{"formula": "Ge at the coincidence interface of Ir(111) with O-terminated α-quartz SiO2(0001)", "case": "most stable site, one solute atom per 0.83 nm², matched at 13:4 surface cells, rotated by 13.9°, SiO2 strained by -0.4% and -0.4%", "xc": "DFT (r2SCAN)", "remark": "an idealized interface, with no sites tried inside the SiO2; the partner has distorted", "closest Ge-O separation at the solute atom [Å]": 1.77, "closest Ge-Ir separation at the solute atom [Å]": 2.40, "Bader charge of solute Ge [e]": 1.62, "Voronoi polyhedral volume of the Ge solute atom [Å^3]": 11.9}